{"formula": "missing O atom near the interface of a HfO2 film on GaN(0001)", "case": "Ga-face (0001) GaN/a-HfO2 interface 1, 0.8 Å into the HfO2", "xc": "HISS", "remark": "one site in one model; shallow levels aren't counted; includes a wider rearrangement of the stack; a lower structure may be missing", "stable charge state q at E_F = E_V (GaN) [e]": 2, "thermodynamically stable charge state at E_F = E_CBM in GaN [e]": 0.00}
{"formula": "N-decorated V_O near the interface between SiO2 and the polar GaN surfaces", "case": "Ga-face (0001) GaN/a-SiO2 interface 1, 0.7 Å into the SiO2", "xc": "r2SCAN meta-GGA", "remark": "one site in one model; shallow levels aren't counted", "stable charge state q at E_F = E_V (GaN) [e]": 1, "thermodynamically stable charge state at E_F = E_CBM in GaN [e]": -1}